Calculated properties

Ba/AlAs(110) Schottky contact / r2SCAN meta-GGA / areal energy density of the interface -1.46 J m⁻²
Tl/SiGe(110) Schottky contact / r2SCAN meta-GGA / areal energy density of the interface 0.85 J m⁻²
PdSn3/ZnO(0001) Schottky contact / r2SCAN meta-GGA / areal energy density of the interface 1.00 J m⁻²
ScSe on O-terminated diamond(001) / r2SCAN meta-GGA / areal energy density of the interface -5.04 J m⁻²
ZrGe/GaSb(110) Schottky contact / r2SCAN meta-GGA / areal energy density of the interface 0.84 J m⁻²
MgIn/GaN(0001) Schottky contact / r2SCAN meta-GGA / areal energy density of the interface 1.24 J m⁻²
VIr3 on 4H-SiC(000-1) / r2SCAN meta-GGA / areal energy density of the interface 1.32 J m⁻²
PtGe2/GaP(100) Schottky contact / r2SCAN meta-GGA / areal energy density of the interface 0.83 J m⁻²
Ta2AlC/Si(110) Schottky contact / r2SCAN meta-GGA / areal energy density of the interface 0.40 J m⁻²
W2B/Ge(100) Schottky contact / r2SCAN meta-GGA / areal energy density of the interface 1.94 J m⁻²
IrGa/diamond(100) Schottky contact / r2SCAN meta-GGA / areal energy density of the interface 3.68 J m⁻²
NiB on O-terminated diamond(111) / r2SCAN meta-GGA / areal energy density of the interface -3.91 J m⁻²
Y/ZnS(110) Schottky contact / r2SCAN meta-GGA / areal energy density of the interface -4.98 J m⁻²
NiP3/Si(100) Schottky contact / r2SCAN meta-GGA / areal energy density of the interface 0.48 J m⁻²
Zr2Rh on 3C-SiC(110) / r2SCAN meta-GGA / areal energy density of the interface 1.27 J m⁻²
Nb3In/3C-SiC(110) Schottky contact / r2SCAN meta-GGA / areal energy density of the interface 1.43 J m⁻²